Computed values

NaBa3PdO6 (space group R-3c) / HSE06 hybrid DFT / calculated band gap: 0.58 eV
Na₂CeBiS₄ (space group #10) / r²SCAN shifted to the HSE06 gap / refractive index n (λ → ∞): 2.29 / optical permittivity ε_opt: 5.26 / optical constant n at 589 nm: 2.38 / Δn(λ → ∞): 0.153 / birefringence at 589 nm: 0.183 / constringence: 19
Nb₆FeP₂ (space group #189) / r2SCAN meta-GGA / Curie–Weiss temperature: -111 K
BaSc₃(BO₃)₄ (space group #155) / r2SCAN meta-GGA / NN B–O separation: 1.36 Å / NN Sc–O separation: 2.03 Å / NN Ba–O separation: 2.65 Å